SrMgRh (P-62m) by r²SCAN => density of states at the Fermi energy 0.52 per eV per atom
Br5RbSrZn (C2/c) by r2SCAN+rVV10 shifted to the HSE06 gap => RI at 589 nm (almost normal to the bc plane) 1.73, index of refraction along b at a wavelength of 589 nm 1.74, principal refractive index at 589 nm (axis inclined 7° to c) 1.74
InLa2O6Y (P21/c) by r²SCAN => C44 74.4 GPa, C55 61.4 GPa, C66 62.2 GPa, C15 -0.4 GPa, C25 5.5 GPa, C35 -8.4 GPa
Li2Se6UY2 (C2/m) by r2SCAN+rVV10 => hole effective mass along [010] 14 m0, hole band mass in a direction inclined at 10° to [100] 29 m0